Task: estimate the at 1064 nm, r2SCAN carried to HSE06's gap by Miller's rule result for Na4Zn3V3O12Cl in P-43n (wavelength: 1064).
Answer: largest effective NLO coefficient among phase-matching directions at 1064 nm 0.00 pm/V, squared phase-matched non-linear coefficient over refractive index cubed at 1064 nm 0.00 pm²/V², powder SHG coefficient at 1064 nm 1.52 pm/V and d$_{max}$ at 1064 nm for E(2ω) ∥ E(ω) 2.07 pm/V